Simulation summary

| compound | system | theory | remark | Zn 1s binding energy shift in the initial-state approximation, relative to the Zn mean in the pristine film [eV] | initial-state contribution to the Zn 1s binding energy shift, referenced to the same atom with no defect present [eV] |
|---|---|---|---|---|---|
| amorphous InGaZnO4 (cooled at 3 K/ps) | Zn atom (neighbours O at 1.89, 2.00 and 2.07 Å; H at 1.56 Å; nearest metal Zn at 2.71 Å; 1.56 Å from the defect) at an O vacancy holding one H (charge -1; as H on metal; the missing O was bonded to 2 In and 1 Zn; nearest metals In at 1.8 Å, In at 1.9 Å, Zn at 2.2 Å, Ga at 3.3 Å and Zn at 3.5 Å) | r²SCAN | not checked against measurements; a learned potential made the glass; it may ionize in a larger cell; metals trap two of the electrons, and in HSE06 such forms are almost never as stable as charge +1; without the cell's charged background, about 0.2 eV higher per unit of positive charge; with the core hole its sign may differ | 0.56 | 0.50 |
| indium zinc oxide (amorphous, 1 In per 2 Zn) | Zn atom (bonded to 4 O; 3.87 Å from the defect) at an O vacancy holding two H (charge +2; as one H on metal and a hydroxyl; the missing O was bonded to 1 In and 3 Zn; nearest metals Zn at 1.7 Å, In at 1.9 Å, Zn at 2.2 Å, Zn at 2.7 Å and In at 3.3 Å) | r²SCAN | not checked against measurements; a learned potential made the glass; without the cell's charged background, about 0.2 eV higher per unit of positive charge; with the core hole its sign may differ | -0.20 | 0.08 |
| gallium zinc oxide (amorphous, 1 Ga per 5 Zn) | Zn atom (bonded to 3 O; to 4 O without the defect; 1.68 Å from the defect) at an O vacancy (charge 0; the missing O was bonded to 4 Zn; nearest metals Zn at 1.6 Å, Zn at 1.7 Å, Zn at 1.7 Å, Zn at 2.0 Å and Zn at 3.1 Å) | r²SCAN | not checked against measurements; a learned potential made the glass; with the core hole its sign may differ | 1.10 | 0.96 |
| indium zinc oxide (amorphous, 1 In per 1 Zn) | Zn atom (bonded to 4 O; 2.96 Å from the defect) at interstitial H (charge -1; as a hydroxyl; nearest metals Zn at 2.6 Å, Zn at 2.6 Å, In at 2.7 Å, In at 2.7 Å and Zn at 3.0 Å) | r²SCAN | not checked against measurements; a learned potential made the glass; it may ionize in a larger cell; metals trap two of the electrons, and in HSE06 such forms are almost never as stable as charge +1; includes a lasting rearrangement of the glass; without the cell's charged background, about 0.2 eV higher per unit of positive charge; with the core hole its sign may differ | -0.25 | 0.12 |
| amorphous Ga-Zn oxide (Ga:Zn = 2:1) | Zn atom (bonded to 4 O; 3.56 Å from the defect) at an O vacancy holding two H (charge 0; as two H on metals; the missing O was bonded to 2 Ga and 1 Zn; nearest metals Ga at 1.7 Å, Ga at 1.9 Å, Zn at 2.0 Å, Zn at 3.0 Å and Ga at 3.1 Å) | r²SCAN | not checked against measurements; a learned potential made the glass; with the core hole its sign may differ | 0.14 | 0.06 |
| amorphous 1:2:1 indium-gallium-zinc oxide | Zn atom (bonded to 4 O; 3.16 Å from the defect) at interstitial H (charge -1; as H on metal; nearest metals Ga at 1.6 Å, Zn at 2.1 Å, In at 2.8 Å, Zn at 3.0 Å and Zn at 3.2 Å) | r²SCAN | not checked against measurements; a learned potential made the glass; usually not the lowest form at this charge; without the cell's charged background, about 0.2 eV higher per unit of positive charge; with the core hole its sign may differ | -0.02 | -0.13 |
| amorphous In-Ga-Zn oxide (In:Ga:Zn = 1:3:2) | Zn atom (bonded to 4 O; 3.91 Å from the defect) at interstitial H (charge -1; as H on metal; nearest metals In at 1.8 Å, In at 2.3 Å, Ga at 2.4 Å, Ga at 2.7 Å and Ga at 3.1 Å) | r²SCAN | not checked against measurements; a learned potential made the glass; usually not the lowest form at this charge; includes a lasting rearrangement of the glass; without the cell's charged background, about 0.2 eV higher per unit of positive charge; with the core hole its sign may differ | 0.08 | 0.08 |
| gallium zinc oxide (amorphous, 1 Ga per 1 Zn) | Zn atom (bonded to 4 O; 3.61 Å from the defect) at an O vacancy (charge 0; the missing O was bonded to 3 Ga; nearest metals Ga at 1.5 Å, Ga at 1.9 Å, Ga at 2.1 Å, Zn at 3.2 Å and Zn at 3.6 Å) | r²SCAN | not checked against measurements; a learned potential made the glass; includes a lasting rearrangement of the glass; with the core hole its sign may differ | -0.05 | -0.04 |
| indium zinc oxide (amorphous, 1 In per 3 Zn) | Zn atom (bonded to 4 O; 3.86 Å from the defect) at an O vacancy holding one H (charge -1; as H on metal; the missing O was bonded to 1 In and 3 Zn; nearest metals Zn at 1.9 Å, Zn at 2.0 Å, Zn at 2.1 Å, In at 2.2 Å and Zn at 3.1 Å) | r²SCAN | not checked against measurements; a learned potential made the glass; it may ionize in a larger cell; metals trap two of the electrons, and in HSE06 such forms are almost never as stable as charge +1; without the cell's charged background, about 0.2 eV higher per unit of positive charge; with the core hole its sign may differ | -0.01 | 0.10 |
| amorphous 2:1:2 indium-gallium-zinc oxide | Zn atom (with a share of the trapped electrons; neighbours O at 1.95 and 2.05 Å; H at 1.69 Å; nearest metal In at 2.54 Å; 1.69 Å from the defect) at an O vacancy with one H 2.2 Å away (charge -1; as H on metal; the missing O was bonded to 2 In and 1 Zn; the metals nearest to the vacant site are Zn at 1.7 Å, In at 2.0 Å, In at 2.4 Å, Zn at 2.9 Å and Ga at 3.5 Å) | r²SCAN | not checked against measurements; a learned potential made the glass; metals trap two of the electrons, and in HSE06 such forms are almost never as stable as charge +1; without the cell's charged background, about 0.2 eV higher per unit of positive charge; with the core hole its sign may differ | 1.25 | 1.42 |
| amorphous 2:3:1 indium-gallium-zinc oxide | Zn atom (with a share of the trapped electrons; neighbours O at 1.97, 2.00 and 2.10 Å; nearest metal In at 2.54 Å; 1.42 Å from the defect) at an O vacancy (charge 0; the missing O was bonded to 2 In, 1 Ga and 1 Zn; nearest metals Zn at 1.4 Å, In at 1.8 Å, In at 2.3 Å, Ga at 2.7 Å and Ga at 3.8 Å) | r²SCAN | not checked against measurements; a learned potential made the glass; with the core hole its sign may differ | 0.98 | 0.47 |
| amorphous 10:1:1 indium-gallium-zinc oxide | Zn atom (bonded to 4 O; to 5 O without the defect; 2.50 Å from the defect) at an O vacancy with one H 2.5 Å away (charge -1; as H on metal; the missing O was bonded to 2 In and 1 Ga; the metals nearest to the vacant site are In at 1.4 Å, Ga at 1.6 Å, In at 2.2 Å, In at 3.2 Å and In at 3.5 Å) | r²SCAN | not checked against measurements; a learned potential made the glass; metals trap two of the electrons, and in HSE06 such forms are almost never as stable as charge +1; without the cell's charged background, about 0.2 eV higher per unit of positive charge; with the core hole its sign may differ | 0.45 | 0.32 |
| amorphous In-Zn oxide (In:Zn = 1:5) | Zn atom (bonded to 5 O; 3.33 Å from the defect) at two interstitial H from a split H2 (charge 0; as one H on metal and a hydroxyl; the metals nearest to either H are Zn at 1.7 Å, Zn at 1.7 Å, Zn at 2.3 Å, Zn at 2.4 Å and Zn at 2.6 Å) | r²SCAN | not checked against measurements; a learned potential made the glass; with the core hole its sign may differ | 0.13 | -0.18 |
| amorphous In-Ga-Zn oxide (In:Ga:Zn = 3:2:1) | Zn atom (bonded to 5 O; 2.28 Å from the defect) at an O vacancy (charge +2; the missing O was bonded to 1 In, 1 Ga and 2 Zn; nearest metals Ga at 2.3 Å, Zn at 2.3 Å, Zn at 2.5 Å, In at 2.6 Å and Zn at 3.1 Å) | r²SCAN | not checked against measurements; a learned potential made the glass; without the cell's charged background, about 0.2 eV higher per unit of positive charge; with the core hole its sign may differ | 0.28 | 0.34 |
| amorphous In-Ga-Zn oxide (In:Ga:Zn = 1:1:2) | Zn atom (bonded to 3 O and 1 H; to 4 O without the defect; 1.71 Å from the defect) at an O vacancy holding one H (charge -1; as H on metal; the missing O was bonded to 1 In and 3 Zn; nearest metals Zn at 1.7 Å, In at 1.8 Å, Zn at 2.2 Å, Zn at 2.5 Å and Zn at 3.5 Å) | r²SCAN | not checked against measurements; a learned potential made the glass; it may ionize in a larger cell; metals trap two of the electrons, and in HSE06 such forms are almost never as stable as charge +1; without the cell's charged background, about 0.2 eV higher per unit of positive charge; with the core hole its sign may differ | 0.46 | 0.68 |
| gallium zinc oxide (amorphous, 1 Ga per 2 Zn) | Zn atom (bonded to 4 O; 2.84 Å from the defect) at an O vacancy (charge 0; the missing O was bonded to 1 Ga and 3 Zn; nearest metals Zn at 1.4 Å, Ga at 1.7 Å, Zn at 2.5 Å, Zn at 2.7 Å and Zn at 2.8 Å) | r²SCAN | not checked against measurements; a learned potential made the glass; with the core hole its sign may differ | -0.14 | -0.25 |
| amorphous 2:1:3 indium-gallium-zinc oxide | Zn atom (bonded to 5 O; 3.33 Å from the defect) at an O vacancy holding one H (charge -1; as H on metal; the missing O was bonded to 1 In and 2 Zn; nearest metals Zn at 1.2 Å, In at 1.8 Å, Zn at 2.0 Å, Zn at 3.2 Å and Zn at 3.3 Å) | r²SCAN | not checked against measurements; a learned potential made the glass; it may ionize in a larger cell; metals trap two of the electrons, and in HSE06 such forms are almost never as stable as charge +1; without the cell's charged background, about 0.2 eV higher per unit of positive charge; with the core hole its sign may differ | -0.13 | 0.13 |
| amorphous 1:4:1 indium-gallium-zinc oxide | Zn atom (bonded to 5 O; to 4 O without the defect; 3.18 Å from the defect) at an O vacancy (charge +2; the missing O was bonded to 2 Ga and 1 Zn; nearest metals Ga at 2.1 Å, Ga at 2.4 Å, Ga at 2.8 Å, Ga at 3.0 Å and Zn at 3.2 Å) | r²SCAN | not checked against measurements; a learned potential made the glass; without the cell's charged background, about 0.2 eV higher per unit of positive charge; with the core hole its sign may differ | 1.11 | 0.40 |
| amorphous 3:1:1 indium-gallium-zinc oxide | Zn atom (bonded to 5 O; 2.32 Å from the defect) at interstitial H (charge -1; as a hydroxyl; nearest metals Zn at 2.3 Å, In at 2.4 Å, In at 2.5 Å, In at 3.0 Å and In at 3.2 Å) | r²SCAN | not checked against measurements; a learned potential made the glass; it may ionize in a larger cell; metals trap two of the electrons, and in HSE06 such forms are almost never as stable as charge +1; without the cell's charged background, about 0.2 eV higher per unit of positive charge; with the core hole its sign may differ | -0.10 | -0.38 |
| indium zinc oxide (amorphous, 2 In per 1 Zn) | Zn atom (bonded to 4 O; 3.16 Å from the defect) at an O vacancy holding one H (charge +1; as H on metal; the missing O was bonded to 3 In; nearest metals In at 2.1 Å, In at 2.2 Å, In at 2.5 Å, Zn at 3.1 Å and Zn at 3.1 Å) | r²SCAN | not checked against measurements; a learned potential made the glass; without the cell's charged background, about 0.2 eV higher per unit of positive charge; with the core hole its sign may differ | 0.52 | 0.17 |
| amorphous 1:1:4 indium-gallium-zinc oxide | Zn atom (bonded to 5 O; 3.63 Å from the defect) at an O vacancy holding one H (charge +1; as H on metal; the missing O was bonded to 1 Ga and 2 Zn; nearest metals Ga at 1.8 Å, Zn at 2.1 Å, Zn at 2.8 Å, Zn at 3.2 Å and Zn at 3.3 Å) | r²SCAN | not checked against measurements; a learned potential made the glass; without the cell's charged background, about 0.2 eV higher per unit of positive charge; with the core hole its sign may differ | 0.15 | 0.03 |
| amorphous In-Ga-Zn oxide (In:Ga:Zn = 1:3:6) | Zn atom (neighbours O at 1.90, 2.17 and 2.17 Å; H at 1.57 Å; nearest metal Zn at 2.82 Å; 1.57 Å from the defect) at interstitial H (charge -1; as H on metal; nearest metals Zn at 1.6 Å, Zn at 1.8 Å, Ga at 2.5 Å, Zn at 3.1 Å and In at 3.2 Å) | r²SCAN | not checked against measurements; a learned potential made the glass; usually not the lowest form at this charge; without the cell's charged background, about 0.2 eV higher per unit of positive charge; with the core hole its sign may differ | 0.67 | 0.33 |
| indium zinc oxide (amorphous, 5 In per 1 Zn) | Zn atom (bonded to 4 O; 3.17 Å from the defect) at an O vacancy (charge +2; the missing O was bonded to 4 In; nearest metals In at 2.0 Å, In at 2.5 Å, In at 2.9 Å, In at 3.0 Å and Zn at 3.2 Å) | r²SCAN | not checked against measurements; a learned potential made the glass; includes a lasting rearrangement of the glass; without the cell's charged background, about 0.2 eV higher per unit of positive charge; with the core hole its sign may differ | -0.10 | -0.20 |